crystal, symmetry, method, softest optical mode frequency at q = 0 (negative if unstable) [cm-1]
HgCd₂Se₂Te, P3m1, Stillinger-Weber (force field), 42.49